First-principles data

formula	space group	system	method	average lattice thermal conductivity at 300 K for a grain size of 50 nm (BTE, machine-learning potential) [W/m-K]
W3Zn2O8	P2_13, no. 198	temperature: 300, grain: 50	Boltzmann equation in PET-MAD, on a structure that the potential relaxed and DFT didn't	2.48
In7As5S3	R3m, no. 160	temperature: 300, grain: 50	Boltzmann equation in PET-MAD, on a structure that the potential relaxed and DFT didn't	2.47